When Ca5Au3 [I4/mcm, no. 140] is calculated with r²SCAN+rVV10, from the optical spectrum, the intraband plasma frequency is 3.05 eV. When rock-salt InAs [Fm-3m, no. 225] is calculated with r²SCAN, from the optical spectrum, the intraband plasma frequency is 6.75 eV. We ran r²SCAN, from the optical spectrum on Ta3WTe2S6 [Imm2] and found that its intraband plasma frequency is 2.06 eV. When YNi3ZnAl [P-62m] is calculated with r²SCAN, from the optical spectrum, the intraband plasma frequency is 4.13 eV. We ran r²SCAN, from the optical spectrum on YZr4N6 [C2/m, no. 12] and found that its intraband plasma frequency is 3.42 eV. We ran r²SCAN, from the optical spectrum on Ca3Ni4Sn4 [I-43m, no. 217] and found that its intraband plasma frequency is 2.70 eV. We ran r²SCAN, from the optical spectrum on NaCl-type DyBi and found that its intraband plasma frequency is 2.29 eV. We ran r²SCAN, from the optical spectrum on Ti3Mn2In [P4/mmm] and found that its intraband plasma frequency is 2.69 eV. We ran r²SCAN, from the optical spectrum on Ta2NbAu2 [I4/mmm, no. 139] and found that its intraband plasma frequency is 4.10 eV. When Y2SbTe [R-3m] is calculated with r²SCAN, from the optical spectrum, the intraband plasma frequency is 4.41 eV. When LiY4Al3 [Im-3m, no. 229] is calculated with r²SCAN, from the optical spectrum, the intraband plasma frequency is 3.64 eV. When W2C [P-31m] (wavelength: 633, thickness: 10) is calculated with PBEsol, from the optical spectrum, the intraband plasma frequency is 5.01 eV.